Relaxed structures from a DFT study of V on Si's site at the Frank partial of vacancy type in Si (Fd-3m)

They can include metastable forms and reference structures, such as a clean host or a free molecule. Learned potentials proposed many of the starting structures, and made any amorphous part.

The defect in the dipole's cell (Si615V, charge -1, net moment 2 μB), relaxed in r2SCAN:
616
Lattice="21.269 -20.057 -2.2998 19.0102 20.057 1.6686 0 0 15.3992" pbc="T T T"
Si 31.85 -7.067 -0.552
Si 34.028 -6.064 -0.574
Si 34.032 -3.673 -0.598
Si 29.556 -3.212 -0.56
Si 36.261 -2.792 -0.607
Si 22.985 -13.39 -0.356
Si 23.018 -11.04 -0.363
Si 29.707 -10.607 -0.445
Si 25.245 -10.173 -0.394
Si 25.278 -7.818 -0.396
Si 20.742 -7.291 -0.361
Si 27.464 -6.827 -0.435
Si 20.743 -4.983 -0.361
Si 27.483 -4.462 -0.419
Si 22.947 -4.208 -0.375
Si 18.611 -1.136 -0.382
Si 18.42 -17.279 -0.327
Si 20.694 -16.528 -0.336
Si 20.729 -14.177 -0.333
Si 16.179 -13.316 -0.292
Si 16.196 -10.952 -0.288
Si 18.479 -10.336 -0.325
Si 18.501 -8.016 -0.337
Si 14.018 -6.872 -0.29
Si 14.037 -4.54 -0.329
Si 16.344 -4.165 -0.348
Si 22.84 -1.921 -0.336
Si 24.972 -1.115 -0.305
Si 11.756 -9.701 -0.185
Si 11.727 -7.315 -0.157
Si 24.957 1.15 -0.19
Si 7.35 -6.045 -0.077
Si 27.262 1.338 -0.091
Si 7.384 -3.63 -0.037
Si 9.655 -2.883 -0.044
Si 0.551 0.389 0.03
Si 2.802 -0.382 0.05
Si 7.304 0.438 0.135
Si 9.541 -0.348 0.245
Si 30.797 0.36 1.126
Si 30.738 -3.926 1.347
Si 32.911 -2.877 1.328
Si 13.184 -1.364 1.27
Si 33.014 -0.433 1.252
Si 39.686 -0.38 1.32
Si 37.439 0.393 1.301
Si 30.723 -6.346 1.386
Si 15.463 -1.138 1.422
Si 30.618 2.931 1.372
Si 32.886 3.66 1.38
Si 32.915 6.084 1.419
Si 26.361 -13.263 1.541
Si 26.39 -10.887 1.526
Si 28.572 -9.891 1.487
Si 28.609 -7.504 1.48
Si 24.121 -7.142 1.536
Si 24.123 -4.814 1.548
Si 26.311 -3.867 1.528
Si 19.647 -1.918 1.54
Si 15.441 1.127 1.519
Si 28.544 7.399 1.516
Si 28.512 9.774 1.538
Si 21.845 -17.289 1.587
Si 24.106 -16.493 1.577
Si 17.309 -14.123 1.625
Si 24.131 -14.13 1.566
Si 19.586 -13.424 1.597
Si 19.617 -11.084 1.595
Si 21.871 -10.318 1.566
Si 15.105 -10.09 1.645
Si 21.894 -7.985 1.562
Si 15.106 -7.745 1.628
Si 17.397 -7.238 1.59
Si 17.423 -4.94 1.576
Si 19.644 -4.224 1.565
Si 12.964 -3.65 1.594
Si 21.8 -1.152 1.584
Si 21.756 1.149 1.641
Si 17.551 1.947 1.588
Si 23.958 4.179 1.643
Si 26.258 4.562 1.629
Si 26.266 6.902 1.608
Si 21.784 8.039 1.65
Si 24.076 10.983 1.618
Si 24.087 13.345 1.63
Si 12.831 -10.64 1.72
Si 26.104 -1.571 1.671
Si 23.912 1.902 1.714
Si 17.362 4.225 1.672
Si 12.772 4.415 1.737
Si 19.562 5.003 1.659
Si 19.547 7.31 1.672
Si 14.988 7.801 1.713
Si 15.016 10.16 1.718
Si 21.795 10.358 1.65
Si 17.244 11.04 1.688
Si 17.269 13.392 1.689
Si 19.524 14.186 1.668
Si 19.549 16.536 1.677
Si 21.823 17.291 1.668
Si 8.405 -6.983 1.834
Si 10.653 -6.361 1.792
Si 10.658 -3.944 1.839
Si 12.797 6.792 1.754
Si 10.558 10.587 1.771
Si 3.965 -3.55 1.917
Si 6.236 -2.798 1.904
Si 10.689 3.141 1.933
Si 6.22 3.656 1.939
Si 6.231 6.049 1.913
Si 8.412 7.047 1.879
Si 6.183 -0.386 2.035
Si 27.73 0.131 1.963
Si 3.943 0.406 1.988
Si 3.982 2.798 1.951
Si 10.564 0.676 2.228
Si 29.729 -0.676 2.961
Si 12.611 -0.117 3.139
Si 29.592 -3.148 3.249
Si 36.273 -2.792 3.245
Si 36.323 -0.396 3.228
Si 34.096 0.403 3.201
Si 31.859 -7.071 3.308
Si 34.032 -6.056 3.275
Si 34.04 -3.659 3.257
Si 34.021 2.821 3.294
Si 36.289 3.568 3.279
Si 29.622 3.98 3.347
Si 29.709 -10.607 3.406
Si 27.476 -6.802 3.415
Si 27.509 -4.423 3.428
Si 16.47 -1.899 3.361
Si 14.232 1.581 3.439
Si 29.618 6.405 3.398
Si 31.863 7.027 3.361
Si 18.422 -17.278 3.532
Si 20.696 -16.526 3.517
Si 20.73 -14.176 3.519
Si 22.986 -13.387 3.495
Si 23.02 -11.035 3.487
Si 18.473 -10.342 3.525
Si 25.25 -10.164 3.456
Si 18.493 -8.023 3.513
Si 25.285 -7.805 3.454
Si 20.732 -7.299 3.49
Si 20.728 -4.992 3.491
Si 14.036 -4.543 3.519
Si 16.343 -4.167 3.499
Si 22.928 -4.218 3.479
Si 22.769 -1.937 3.531
Si 18.616 -1.138 3.453
Si 18.57 1.162 3.508
Si 25.175 7.771 3.537
Si 25.167 10.118 3.533
Si 27.436 10.69 3.475
Si 16.174 -13.322 3.559
Si 16.191 -10.959 3.562
Si 14.015 -6.877 3.558
Si 24.879 -1.118 3.586
Si 20.717 1.931 3.556
Si 27.32 3.675 3.562
Si 13.976 3.864 3.635
Si 20.658 4.237 3.577
Si 16.165 4.815 3.608
Si 22.874 4.955 3.567
Si 16.157 7.142 3.629
Si 22.888 7.256 3.568
Si 18.383 7.992 3.602
Si 18.397 10.325 3.607
Si 20.65 11.099 3.581
Si 13.9 13.251 3.646
Si 20.672 13.438 3.587
Si 16.125 14.133 3.619
Si 22.949 14.144 3.562
Si 16.141 16.498 3.615
Si 18.399 17.298 3.607
Si 11.754 -9.71 3.662
Si 11.725 -7.321 3.691
Si 24.855 1.149 3.689
Si 11.662 7.484 3.692
Si 11.697 9.873 3.69
Si 13.876 10.876 3.652
Si 7.348 -6.04 3.771
Si 7.382 -3.626 3.812
Si 9.655 -2.882 3.806
Si 27.132 1.377 3.836
Si 9.554 6.315 3.803
Si 2.804 -0.382 3.904
Si 0.555 0.39 3.886
Si 7.357 2.872 3.868
Si 9.543 3.886 3.853
Si 7.302 0.438 3.987
Si 9.541 -0.348 4.096
Si 30.725 0.36 4.95
Si 13.195 -1.365 5.119
Si 32.957 -0.427 5.085
Si 30.716 -6.328 5.227
Si 30.726 -3.892 5.184
Si 32.904 -2.868 5.178
Si 39.688 -0.381 5.178
Si 37.442 0.393 5.169
Si 30.608 2.908 5.237
Si 32.877 3.653 5.236
Si 28.571 -9.888 5.335
Si 28.61 -7.498 5.328
Si 15.476 -1.138 5.271
Si 32.91 6.075 5.271
Si 28.549 7.358 5.346
Si 21.843 -17.29 5.441
Si 24.104 -16.493 5.428
Si 24.13 -14.13 5.417
Si 19.581 -13.427 5.448
Si 26.36 -13.262 5.39
Si 19.613 -11.087 5.445
Si 26.39 -10.886 5.376
Si 21.868 -10.319 5.416
Si 21.891 -7.987 5.411
Si 17.391 -7.242 5.441
Si 24.118 -7.142 5.384
Si 17.416 -4.944 5.426
Si 24.119 -4.815 5.395
Si 19.633 -4.228 5.417
Si 26.308 -3.866 5.372
Si 12.966 -3.65 5.443
Si 19.609 -1.922 5.396
Si 21.749 -1.151 5.446
Si 15.447 1.127 5.365
Si 17.558 1.944 5.432
Si 28.515 9.748 5.376
Si 17.303 -14.128 5.478
Si 15.1 -10.094 5.495
Si 15.101 -7.749 5.478
Si 26.067 -1.576 5.526
Si 21.703 1.149 5.502
Si 17.363 4.222 5.52
Si 23.947 4.186 5.495
Si 26.25 4.568 5.485
Si 19.562 5.001 5.507
Si 26.261 6.904 5.458
Si 19.546 7.308 5.52
Si 21.784 8.037 5.497
Si 21.794 10.357 5.498
Si 17.245 11.039 5.539
Si 24.074 10.984 5.464
Si 24.086 13.346 5.478
Si 17.271 13.392 5.54
Si 19.526 14.186 5.519
Si 19.55 16.537 5.529
Si 21.824 17.292 5.519
Si 12.827 -10.644 5.57
Si 10.654 -6.361 5.64
Si 23.843 1.914 5.589
Si 12.774 4.412 5.586
Si 12.8 6.788 5.602
Si 14.99 7.799 5.564
Si 15.019 10.158 5.57
Si 10.562 10.583 5.625
Si 8.406 -6.982 5.675
Si 10.66 -3.943 5.687
Si 8.412 7.046 5.73
Si 3.965 -3.551 5.768
Si 6.236 -2.799 5.756
Si 27.689 0.121 5.823
Si 3.94 0.405 5.843
Si 3.981 2.798 5.802
Si 10.691 3.139 5.783
Si 6.22 3.655 5.79
Si 6.232 6.049 5.763
Si 6.182 -0.387 5.888
Si 10.568 0.674 6.077
Si 29.705 -0.668 6.816
Si 12.617 -0.117 6.986
Si 31.859 -7.074 7.143
Si 34.028 -6.053 7.122
Si 34.029 -3.653 7.111
Si 29.583 -3.145 7.101
Si 36.263 -2.79 7.096
Si 36.28 -0.394 7.078
Si 34.036 0.398 7.057
Si 36.277 3.564 7.132
Si 16.468 -1.898 7.222
Si 34.004 2.816 7.154
Si 29.614 3.972 7.211
Si 29.612 6.398 7.249
Si 31.857 7.022 7.213
Si 22.983 -13.389 7.344
Si 23.019 -11.037 7.336
Si 29.71 -10.61 7.251
Si 25.248 -10.165 7.305
Si 25.284 -7.806 7.301
Si 20.729 -7.302 7.339
Si 27.474 -6.802 7.263
Si 20.724 -4.996 7.339
Si 27.503 -4.423 7.275
Si 22.922 -4.221 7.327
Si 18.613 -1.137 7.323
Si 14.239 1.581 7.288
Si 27.436 10.691 7.31
Si 18.407 -17.281 7.387
Si 20.687 -16.53 7.368
Si 20.726 -14.178 7.369
Si 16.167 -13.325 7.411
Si 16.188 -10.961 7.413
Si 18.47 -10.344 7.374
Si 18.49 -8.025 7.363
Si 14.017 -6.873 7.408
Si 14.036 -4.54 7.369
Si 16.343 -4.166 7.352
Si 22.736 -1.942 7.379
Si 24.837 -1.122 7.432
Si 18.552 1.162 7.368
Si 20.693 1.933 7.423
Si 27.31 3.672 7.413
Si 20.654 4.24 7.429
Si 22.87 4.961 7.421
Si 22.885 7.26 7.419
Si 25.171 7.781 7.384
Si 25.166 10.125 7.38
Si 20.651 11.097 7.431
Si 20.673 13.437 7.438
Si 22.95 14.142 7.413
Si 11.754 -9.703 7.511
Si 11.726 -7.317 7.54
Si 24.821 1.145 7.535
Si 13.977 3.863 7.485
Si 16.167 4.813 7.458
Si 16.159 7.139 7.479
Si 11.665 7.478 7.541
Si 18.385 7.991 7.452
Si 11.702 9.865 7.539
Si 18.398 10.324 7.458
Si 13.878 10.878 7.501
Si 13.902 13.257 7.496
Si 16.127 14.133 7.471
Si 16.143 16.498 7.471
Si 18.4 17.298 7.459
Si 7.351 -6.046 7.62
Si 7.384 -3.63 7.662
Si 9.656 -2.883 7.655
Si 0.545 0.39 7.747
Si 27.093 1.375 7.681
Si 7.359 2.872 7.717
Si 9.544 3.884 7.702
Si 9.556 6.313 7.652
Si 2.798 -0.382 7.759
Si 7.306 0.437 7.835
Si 9.544 -0.349 7.944
Si 30.64 0.341 8.857
Si 30.726 -3.926 9.022
Si 32.887 -2.871 9.034
Si 13.188 -1.364 8.971
Si 32.895 -0.425 8.959
Si 39.656 -0.38 9.032
Si 37.392 0.39 9.03
Si 30.721 -6.346 9.064
Si 15.467 -1.138 9.125
Si 30.583 2.913 9.119
Si 32.857 3.648 9.096
Si 32.901 6.073 9.126
Si 26.36 -13.264 9.238
Si 26.389 -10.889 9.224
Si 28.572 -9.894 9.18
Si 28.61 -7.509 9.171
Si 24.116 -7.144 9.232
Si 24.118 -4.817 9.241
Si 26.302 -3.867 9.218
Si 15.443 1.127 9.222
Si 28.541 7.396 9.179
Si 28.51 9.772 9.214
Si 21.844 -17.291 9.287
Si 24.104 -16.494 9.276
Si 17.298 -14.13 9.328
Si 24.13 -14.131 9.265
Si 19.577 -13.429 9.297
Si 19.613 -11.088 9.294
Si 21.867 -10.321 9.265
Si 15.107 -10.082 9.344
Si 21.891 -7.988 9.259
Si 15.107 -7.739 9.327
Si 17.397 -7.235 9.291
Si 17.422 -4.938 9.277
Si 19.641 -4.223 9.27
Si 12.965 -3.65 9.293
Si 19.63 -1.918 9.261
Si 21.776 -1.15 9.321
Si 17.553 1.946 9.295
Si 23.947 4.189 9.346
Si 26.246 4.588 9.327
Si 26.259 6.921 9.301
Si 21.795 10.357 9.35
Si 24.076 10.982 9.317
Si 24.087 13.344 9.329
Si 12.834 -10.628 9.418
Si 26.035 -1.578 9.355
Si 21.702 1.151 9.358
Si 23.841 1.916 9.446
Si 17.363 4.223 9.373
Si 12.774 4.412 9.437
Si 19.562 5.002 9.361
Si 19.548 7.309 9.372
Si 14.99 7.798 9.413
Si 21.785 8.038 9.35
Si 15.019 10.158 9.418
Si 17.245 11.039 9.389
Si 17.269 13.393 9.393
Si 19.525 14.185 9.37
Si 19.549 16.537 9.382
Si 21.823 17.291 9.37
Si 8.407 -6.986 9.528
Si 10.654 -6.361 9.491
Si 10.659 -3.944 9.538
Si 12.8 6.789 9.454
Si 10.563 10.581 9.465
Si 3.967 -3.552 9.618
Si 6.238 -2.8 9.605
Si 27.668 0.097 9.627
Si 10.69 3.139 9.633
Si 6.221 3.655 9.639
Si 6.232 6.048 9.611
Si 8.413 7.045 9.577
Si 6.186 -0.389 9.735
Si 3.947 0.405 9.69
Si 3.983 2.797 9.651
Si 10.565 0.675 9.927
Si 29.581 -0.781 10.704
Si 12.611 -0.118 10.838
Si 29.548 -3.212 10.917
Si 36.249 -2.79 10.948
Si 36.215 -0.392 10.945
Si 31.847 -7.064 11.002
Si 34.022 -6.059 10.97
Si 34.022 -3.666 10.958
Si 33.933 0.382 10.965
Si 33.976 2.812 11.019
Si 36.257 3.558 10.986
Si 29.707 -10.607 11.102
Si 25.277 -7.821 11.148
Si 27.462 -6.832 11.106
Si 27.495 -4.471 11.111
Si 16.466 -1.897 11.072
Si 14.232 1.581 11.142
Si 29.612 4.079 11.056
Si 29.602 6.466 11.078
Si 31.859 7.045 11.062
Si 18.414 -17.283 11.227
Si 20.689 -16.53 11.214
Si 20.725 -14.179 11.216
Si 22.982 -13.392 11.193
Si 23.016 -11.042 11.185
Si 18.483 -10.328 11.224
Si 25.244 -10.175 11.154
Si 18.502 -8.011 11.213
Si 20.741 -7.29 11.19
Si 20.739 -4.983 11.191
Si 14.037 -4.54 11.22
Si 16.344 -4.165 11.202
Si 22.941 -4.21 11.181
Si 18.61 -1.136 11.174
Si 18.561 1.164 11.225
Si 25.176 7.776 11.242
Si 25.168 10.121 11.234
Si 27.439 10.687 11.165
Si 16.184 -13.296 11.259
Si 16.203 -10.938 11.262
Si 14.018 -6.872 11.258
Si 22.804 -1.927 11.25
Si 24.921 -1.107 11.324
Si 20.705 1.934 11.284
Si 27.319 3.726 11.25
Si 13.976 3.864 11.337
Si 20.658 4.24 11.282
Si 16.165 4.815 11.309
Si 22.875 4.961 11.275
Si 16.158 7.142 11.33
Si 22.888 7.26 11.271
Si 18.384 7.992 11.303
Si 18.398 10.325 11.308
Si 13.875 10.878 11.348
Si 20.651 11.097 11.281
Si 13.896 13.254 11.344
Si 20.674 13.436 11.288
Si 16.121 14.136 11.321
Si 22.951 14.142 11.263
Si 16.134 16.502 11.323
Si 18.393 17.299 11.31
Si 11.756 -9.701 11.362
Si 11.727 -7.315 11.391
Si 24.857 1.162 11.382
Si 11.662 7.485 11.391
Si 11.696 9.874 11.389
Si 7.351 -6.046 11.471
Si 7.385 -3.631 11.512
Si 9.656 -2.883 11.505
Si 27.137 1.43 11.468
Si 9.555 6.315 11.501
Si 2.802 -0.383 11.601
Si 0.55 0.389 11.583
Si 7.359 2.872 11.566
Si 9.543 3.886 11.551
Si 7.305 0.437 11.685
Si 9.543 -0.349 11.794
V 30.423 0.519 12.65
Si 13.186 -1.365 12.821
Si 37.42 0.388 12.85
Si 30.701 -6.331 12.928
Si 30.702 -3.905 12.877
Si 32.89 -2.893 12.884
Si 32.745 -0.482 12.886
Si 39.674 -0.382 12.865
Si 32.844 3.712 12.941
Si 28.569 -9.894 13.034
Si 28.602 -7.51 13.025
Si 15.465 -1.138 12.975
Si 30.542 3.091 12.98
Si 32.927 6.111 12.973
Si 28.548 7.389 13.049
Si 21.845 -17.291 13.135
Si 24.105 -16.494 13.125
Si 24.13 -14.132 13.114
Si 19.583 -13.424 13.146
Si 26.359 -13.265 13.089
Si 19.618 -11.083 13.144
Si 26.388 -10.89 13.074
Si 21.872 -10.316 13.115
Si 21.9 -7.981 13.11
Si 17.401 -7.233 13.141
Si 24.128 -7.138 13.083
Si 17.425 -4.936 13.127
Si 24.141 -4.806 13.093
Si 19.645 -4.222 13.119
Si 26.335 -3.857 13.059
Si 12.965 -3.65 13.143
Si 19.631 -1.917 13.106
Si 15.441 1.127 13.072
Si 17.55 1.947 13.145
Si 28.514 9.766 13.077
Si 17.306 -14.124 13.172
Si 15.111 -10.078 13.195
Si 15.11 -7.736 13.179
Si 26.252 -1.542 13.194
Si 21.778 -1.148 13.16
Si 21.736 1.152 13.212
Si 17.363 4.225 13.223
Si 23.957 4.191 13.2
Si 26.26 4.574 13.194
Si 19.563 5.003 13.211
Si 26.266 6.911 13.164
Si 19.548 7.31 13.222
Si 21.786 8.038 13.201
Si 21.796 10.357 13.2
Si 17.244 11.039 13.238
Si 24.077 10.982 13.168
Si 24.088 13.344 13.179
Si 17.269 13.392 13.24
Si 19.524 14.185 13.218
Si 19.549 16.536 13.228
Si 21.823 17.29 13.218
Si 12.838 -10.623 13.272
Si 10.654 -6.361 13.341
Si 23.884 1.918 13.303
Si 12.772 4.415 13.286
Si 12.798 6.792 13.303
Si 14.988 7.801 13.262
Si 15.017 10.16 13.267
Si 10.557 10.589 13.321
Si 8.407 -6.985 13.381
Si 10.659 -3.944 13.388
Si 27.956 0.182 13.362
Si 8.412 7.046 13.427
Si 3.966 -3.551 13.467
Si 6.237 -2.8 13.454
Si 3.944 0.405 13.537
Si 3.982 2.797 13.5
Si 10.689 3.141 13.483
Si 6.22 3.656 13.488
Si 6.232 6.048 13.461
Si 6.184 -0.388 13.584
Si 10.563 0.676 13.776
Si 30.009 -0.836 14.547
Si 12.609 -0.117 14.688
Si 34.048 0.385 14.708
Si 36.29 -0.395 14.768
Si 33.998 2.814 14.825
Si 36.271 3.564 14.824
Si 16.466 -1.897 14.919
Si 29.621 4.099 14.928
Si 31.868 7.052 14.914
Si 14.229 1.582 14.991
Si 29.612 6.477 14.979
Si 27.439 10.688 15.02
Si 18.565 1.164 15.069
Si 20.71 1.933 15.124
Si 27.344 3.669 15.113
Si 20.66 4.24 15.13
Si 22.876 4.961 15.123
Si 22.888 7.26 15.122
Si 25.175 7.777 15.092
Si 25.168 10.122 15.085
Si 20.65 11.098 15.131
Si 20.673 13.437 15.137
Si 22.95 14.142 15.112
Si 13.975 3.865 15.186
Si 16.164 4.816 15.158
Si 16.157 7.143 15.179
Si 11.661 7.485 15.241
Si 18.383 7.993 15.152
Si 11.696 9.873 15.238
Si 18.397 10.326 15.157
Si 13.874 10.879 15.199
Si 13.896 13.256 15.192
Si 16.122 14.134 15.168
Si 16.136 16.499 15.166
Si 18.395 17.297 15.156
Si 7.358 2.873 15.416
Si 9.542 3.887 15.402
Si 9.554 6.316 15.352
